{"compound": "B2DyRh3", "space_group": "#191", "method": "r2SCAN meta-GGA", "colour CIELAB (L*)": 78, "colour CIELAB (a*)": 2, "colour CIELAB (b*)": 7, "colour CIELAB (C*)": 7}
{"compound": "BaTe3Zr", "space_group": "#62", "method": "r²SCAN+rVV10", "energy of formation [eV/atom]": -1.5}
{"compound": "F8MgSb2", "space_group": "#12", "method": "r²SCAN with spin–orbit coupling", "valence spin splitting [meV]": 0.00, "valence spin splitting coefficient α [eV Å]": 0.00, "conduction spin splitting [meV]": 0.00, "conduction spin splitting coefficient α [eV Å]": 0.00}
{"compound": "Br2CoO3Sb2", "space_group": "#2", "system": "Mössbauer hyperfine parameters of 121Sb", "method": "r²SCAN+rVV10", "mean isomer shift against InSb [mm/s]": -4.76}
{"compound": "NaEuCr2O8", "space_group": "I-4", "method": "r²SCAN shifted to the HSE06 gap", "refractive index at 589 nm (across c)": 2.41, "refractive index at 589 nm (along c)": 2.27}
{"compound": "B20 CrSi", "method": "r2SCAN meta-GGA", "remark": "metallic, and in good metals electrons carry most of the heat", "bulk over shear modulus": 1.41, "longitudinal sound speed [km/s]": 7.58, "transverse sound speed [km/s]": 4.58, "mean sound speed [km/s]": 5.06, "Debye temperature [K]": 652, "minimum lattice thermal conductivity [W/(m K)]": 1.7}
{"compound": "CaMg2Si2", "space_group": "I4/mmm", "method": "r2SCAN meta-GGA", "colour CIELAB (L*)": 77, "colour CIELAB (a*)": -4, "colour CIELAB (b*)": 4, "colour CIELAB (C*)": 6}
{"compound": "Ba3CrO9Pu2", "space_group": "#164", "method": "r2SCAN meta-GGA", "energy above hull [meV/atom]": 27, "cohesive energy [eV/atom]": 5.88, "density [g/cm³]": 8.03, "formation energy with spin-orbit coupling [eV/atom]": -3.142}